{"formula": "CsY3O5", "sg": "Pnma", "xc": "r²SCAN+rVV10", "shear modulus μ [GPa]": 34, "E [GPa]": 90}